RPBE//rev-vdW-DF2 run on Al(CH3)3 adsorbed on Al-terminated RuAl(100) precovered with 2.5 acac per nm², 1.61 nm² cell, acac: acetylacetonate (remark: the same calculation in rev-vdW-DF2 missed its lab check on clean surfaces; the clean surface's cell may differ in width; it binds differently on the clean surface) finished: change in E_ads with respect to the pristine surface (positive = less strongly bound) = 0.72 eV
optB88-vdW//rev-vdW-DF2 run on H2 adsorbed on Rh(111) precovered with 2.5 (EtCp) per nm², 1.57 nm² cell (remark: the same calculation in rev-vdW-DF2 missed its lab check on clean surfaces; an adsorbed state may be short-lived; it may split as it lands; the clean surface's cell may differ in width; it binds differently on the clean surface) finished: change in E_ads with respect to the pristine surface (positive = less strongly bound) = 0.32 eV
r²SCAN+rVV10//rev-vdW-DF2 run on N2H4 on ethylbenzene-modified Mo(110) (1.1 ethylbenzene molecules nm⁻²), 1.75 nm² cell, PhEt: ethylbenzene (remark: the same calculation in rev-vdW-DF2 missed its lab check on clean surfaces; the clean surface's cell may differ in width) finished: change in E_ads with respect to the pristine surface (positive = less strongly bound) = 0.21 eV
optB88-vdW//rev-vdW-DF2 run on CH2OH on ethylbenzene-modified Ru(10-15) (1.8 ethylbenzene molecules nm⁻²), 1.69 nm² cell, PhEt: ethylbenzene (remark: the same calculation in rev-vdW-DF2 missed its lab check on clean surfaces; the clean surface's cell may differ in width) finished: change in E_ads with respect to the pristine surface (positive = less strongly bound) = 0.45 eV
r²SCAN+rVV10//rev-vdW-DF2 run on atomic Si adsorbed on Ni/Si-terminated NiSi(111) precovered with 2.6 Si per nm², 1.54 nm² cell (remark: the same calculation in rev-vdW-DF2 missed its lab check on clean surfaces; the clean surface's cell may differ in width) finished: change in E_ads with respect to the pristine surface (positive = less strongly bound) = 1.14 eV
r²SCAN+rVV10//rev-vdW-DF2 run on Al(C2H5)3 on the Al/Ni-terminated (110) facet of NiAl after preadsorption of 1.8 Cp rings per nm², 1.64 nm² cell (remark: the same calculation in rev-vdW-DF2 missed its lab check on clean surfaces; the clean surface's cell may differ in width) finished: change in E_ads with respect to the pristine surface (positive = less strongly bound) = 0.03 eV
r²SCAN+rVV10//rev-vdW-DF2 run on Cp adsorbed on Si-terminated CoSi2(111) precovered with 2.0 Co(Cp) per nm², 1.49 nm² cell (remark: the same calculation in rev-vdW-DF2 missed its lab check on clean surfaces; the clean surface's cell may differ in width) finished: change in E_ads with respect to the pristine surface (positive = less strongly bound) = 0.66 eV
rev-vdW-DF2 run on O2 adsorbed on Ir(111) precovered with 1.2 (MeCp) per nm², 1.61 nm² cell (remark: this method missed its lab check on clean surfaces; the clean surface's cell may differ in width) finished: change in E_ads with respect to the pristine surface (positive = less strongly bound) = -0.14 eV
optB88-vdW//rev-vdW-DF2 run on Co(CO)3(NO)* on Co/Si-terminated CoSi(100) precovered with 6.8 Cl*/nm², 1.17 nm² cell (remark: the same calculation in rev-vdW-DF2 missed its lab check on clean surfaces; the surface itself rearranges; a bond is so stretched that an adsorbate may be little more than its pieces; the layer rearranges into a higher form than its reference, and a lower one may exist; a pose with a barely broken bond is lower; an adsorbed state may be short-lived; it may split as it lands) finished: change in E_ads with respect to the pristine surface (positive = less strongly bound) = 0.48 eV
RPBE//rev-vdW-DF2 run on Al(CH3)2Cl on Al-terminated theta-phase CuAl2(001) with a preadsorbed CH3 density of 6.8 × 10¹⁴ cm⁻², 1.46 nm² cell (remark: the same calculation in rev-vdW-DF2 missed its lab check on clean surfaces; the surface itself rearranges; it binds differently on the clean surface) finished: change in E_ads with respect to the pristine surface (positive = less strongly bound) = 0.73 eV
r²SCAN+rVV10//rev-vdW-DF2 run on SiH3 adsorbed on Si-terminated NiSi2(111) precovered with 3.3 acac per nm², 1.54 nm² cell, acac: acetylacetonate (remark: the same calculation in rev-vdW-DF2 missed its lab check on clean surfaces; the clean surface's cell may differ in width) finished: change in E_ads with respect to the pristine surface (positive = less strongly bound) = 0.26 eV
optB88-vdW//rev-vdW-DF2 run on N(CH3)2 adsorbed on the Si-terminated C54-TiSi2(111) surface precovered with 8.8 Si atoms/nm², 1.82 nm² cell (remark: the same calculation in rev-vdW-DF2 missed its lab check on clean surfaces; the surface itself rearranges; the search may have missed a lower arrangement of the layer; the clean surface's cell may differ in width) finished: change in E_ads with respect to the pristine surface (positive = less strongly bound) = 0.08 eV